Simulation summary

1. Au atom occupying an Ti site in amorphous Ti38B25N37, mean over sites: PBEsol on r2SCAN geometries (remark: not checked against measurements; a learned potential made the glass; some hops differ from the host atom's; sites were chosen for an easy hop of the host's atom) binding energy to a neighbouring Ti vacancy (positive if they attract) -0.03 eV
2. Si atom occupying an Ti site in amorphous TiSi, mean over sites: RPBE on r2SCAN geometries (remark: not checked against measurements; a learned potential made the glass; some hops differ from the host atom's; only 2 sites gave a value; sites were chosen for an easy hop of the host's atom) binding energy to a neighbouring Ti vacancy (positive if they attract) -0.25 eV